Formula  System  Theory  Remark  ω_harm [cm-1]  Harmonic frequency of the deuterated isotopologue (D replacing H) [cm-1]
α-cristobalite SiO2(101) with a single-silanol density of 4.9 nm⁻²  band of the rock of CH3 bonded to C (mixed with the N-C stretch of CH2 bonded to C and N; C-C stretch of CH3 bonded to C; the 2nd highest in wavenumber of 3 such; one mode per cell) at the reacting site after the step O-H* + Hf(NEtMe)4 → O-Hf(NEtMe)3* + HNEtMe, 1.6 nm² cell  r2SCAN+rVV10  such values missed their lab check in r2SCAN+rVV10; the product may have lower forms  899  727